DFT results

Q: What does HSE06+D3 give for CBrAs (R3m) (-1.5% biaxial strain in the (0001) plane)?
A: The theoretical bandgap is 3.94 eV.

Task: estimate the TM result for Ru₂FeAl (#225) (-1.6% biaxial strain in the (110) plane) (remark: not the ground state).
Answer: density of states within about 0.2 eV of the Fermi energy 0.637 states/eV per atom, ⟨v_F⟩ 3.240 10⁵ m/s, spin polarization P close to the Fermi level 71.49 % and maximum site-projected spin moment 2.638 Bohr magnetons

Task: estimate the MACE-MPA-0 (machine-learned potential) result for Co₂Sn₃ (#116) (+2% biaxial strain in the (001) plane).
Answer: E(ε) − E(0) 7.662 meV/atom and mean biaxial stress (tension positive) 3.317 GPa

Task: estimate the r²SCAN+D3(BJ) result for As₂Se₃S (#8) (remark: doubtful).
Answer: electron effective mass 0.34 m₀

Task: estimate the r²SCAN+rVV10 result for BaNi₃Si (#129).
Answer: V/N 16.8 Å^3/atom

Q: What does r2SCAN meta-GGA give for Fe4Pt3Mn (Pmmm)?
A: The isotropic aggregate V_P is 4.532 km/s, the polycrystalline transverse sound velocity is 2.166 km/s and the elastic Debye temperature θ_D is 301.8 K.

Task: estimate the DFT (PBEsol) result for Rb2Al2As2O (C2/m).
Answer: G_H 23.28 GPa, Hill Young's modulus E_H 56.91 GPa, median ħω of optical transitions 4.641 eV, Poisson's ratio ν_H in the Hill approximation 0.222 and isotropic aggregate V_P 4.085 km/s

Q: What does r2SCAN meta-GGA give for Kr (#229) (at 2 GPa)?
A: The electron effective mass is 0.42 m₀.
In the lab, Kr (solid, Fm-3m) at ambient pressure shows an electron mass of 0.5 m_e (from Wannier series of methyl iodide impurity, impurity absorption spectra).

Task: estimate the PET-OMat-S (machine-learned potential) result for Zr3TaSi2 (P-3m1).
Answer: elastic constant C44 50.66 GPa, Poisson's ratio ν_H in the Hill approximation 0.367, isotropic aggregate V_P 4.912 km/s, polycrystalline transverse sound velocity 2.250 km/s and elastic Debye temperature θ_D 285.9 K

Task: estimate the revTPSS result for beta-Sn.
Answer: density of states within about 0.2 eV of the Fermi energy 0.456 states/eV per atom and ⟨v_F⟩ 13.09 10⁵ m/s

Q: What does r2SCAN meta-GGA give for Fr3Cs2AgSbP (R3m)?
A: The V/N is 43.9 Å^3/atom.

Q: What does r2SCAN meta-GGA give for Bi₂TeO₆ (#64) (at 9 GPa)?
A: The m_h* (harmonic average over directions) is 3.602 m₀ and the median ħω of optical transitions is 7.715 eV.

Q: What does r2SCAN meta-GGA give for InHF₂ (#194)?
A: The electron effective mass is 0.55 m₀.

Task: estimate the PET-OMat-S (machine-learned potential) result for VRuNiSi₃ (#160).
Answer: V/N 14.4 Å^3/atom

Task: estimate the CAM-B3LYP+SOC result for C6H6In2F2Se4 (P-1) (at 1 GPa).
Answer: theoretical bandgap 6.49 eV

Task: estimate the r²SCAN+rVV10 result for Ge2Sb4SeTe7 (Pm) (+2.25% shear strain between [010] and [001]).
Answer: average nearest-neighbor distance ⟨d_NN⟩ 2.943 angstrom, shortest Ge nearest-neighbour distance 2.811 angstrom and longest Ge–neighbour distance in the first coordination sphere 2.816 angstrom

Q: What does SOGGA give for CdAg₃ (#12)?
A: The formation enthalpy is -0.05 eV atom⁻¹.

Q: What does rev-vdW-DF2 give for Ga4TeSe3 (P63mc) (+0.5% uniaxial strain along [1-100])?
A: The cell parameter a is 3.889 angstrom, the unit-cell parameter c is 32.36 angstrom, the density is 5.058 g/cc, the average nearest-neighbor distance ⟨d_NN⟩ is 2.494 angstrom, the shortest Te nearest-neighbour distance is 2.630 angstrom and the longest Te–neighbour distance in the first coordination sphere is 2.632 angstrom.

Task: estimate the r²SCAN+D3(BJ) result for AlAsSiS (#156).
Answer: theoretical E_g (direct) 2.362 eV

Q: What does DFT (PBEsol) give for CmCl₃ (#176)?
A: The cell parameter a is 7.340 angstrom, the unit-cell parameter c is 4.122 angstrom, the density is 6.103 g/cc, the average nearest-neighbor distance ⟨d_NN⟩ is 2.826 angstrom, the shortest Cm–neighbor distance in the first coordination shell is 2.826 angstrom and the largest Cm–neighbour separation in the first coordination sphere is 2.897 angstrom.

Task: estimate the DFT (PBEsol) result for CdZnS₂ (#156) (+2% biaxial strain in the (0001) plane).
Answer: m_h* (harmonic average over directions) 0.405 m₀, E(ε) − E(0) 5.525 meV/atom and mean biaxial stress (tension positive) 2.138 GPa

Task: estimate the HSE06+D3 result for C₁₆H₁₁N₃ (#2) (at 2 GPa).
Answer: theoretical E_g (direct) 2.410 eV and m_h* (harmonic average over directions) 1.801 m₀

Q: What does PET-OMat-S (machine-learned potential) give for Co₆AlGaSi₄ (#191)?
A: The formation enthalpy is -0.45 eV atom⁻¹.

Task: estimate the r2SCAN meta-GGA result for CuHg₂AlSe₄ (#8) (+1% uniaxial strain along [001]).
Answer: longest Cu–neighbour distance in the first coordination sphere 2.673 angstrom and average transverse strain -0.256 %

Q: What does AM05 give for CdSc2SnO6 (R3) (-0.5% uniaxial strain along [0001])?
A: The theoretical bandgap is 2.66 eV.

Q: What does r2SCAN meta-GGA give for TaRhCoZn (#216) (remark: doubtful: the cell is unstable against strain in DFT)?
A: The G_H is 73.87 GPa, the Hill Young's modulus E_H is 198.1 GPa, the elastic constant C11 is 258.2 GPa, the elastic constant C12 is 182.3 GPa, the elastic constant C44 is 115.2 GPa and the Poisson's ratio ν_H in the Hill approximation is 0.341.

Q: What does DFT (PBEsol) give for Al₅GaSb₅As (#1)?
A: The m_h* (harmonic average over directions) is 0.170 m₀, the G_H is 30.76 GPa, the Hill Young's modulus E_H is 78.01 GPa, the Poisson's ratio ν_H in the Hill approximation is 0.268 and the empirical Vickers hardness estimate is 4.645 GPa.

Task: estimate the r2SCAN meta-GGA result for Sr₂Li₂CoO₂Se₂ (#139).
Answer: density of states within about 0.2 eV of the Fermi energy 0.235 states/eV per atom, spin polarization P close to the Fermi level -76.37 % and maximum site-projected spin moment 2.191 Bohr magnetons

Q: What does HSE06 hybrid DFT give for GaSiGe₂C₃N (#6)?
A: The formation enthalpy is 0.00 eV atom⁻¹.

Task: estimate the SevenNet-l3i5 (machine-learned potential) result for BaTaAs₂ (#194).
Answer: G_H 26.03 GPa, Hill Young's modulus E_H 69.01 GPa, elastic constant C11 82.94 GPa, elastic constant C12 46.00 GPa, elastic constant C13 60.71 GPa and elastic constant C33 109.9 GPa

Q: What does PBEsol+DMFT give for Cu3Au-type PtNi₃?
A: The max. long-lived d moment (PM state) is 0.308 Bohr magnetons, the maximum instantaneous local moment of a d shell is 1.053 Bohr magnetons and the mass enhancement factor is 1.951.

Task: estimate the DFT (PBEsol) result for Ag₃Cd₂BiO₆ (#12).
Answer: density of states within about 0.4 eV of the Fermi energy 0.243 states/eV per atom, G_H 21.52 GPa, Hill Young's modulus E_H 60.28 GPa, Poisson's ratio ν_H in the Hill approximation 0.401, isotropic aggregate V_P 4.133 km/s and polycrystalline transverse sound velocity 1.682 km/s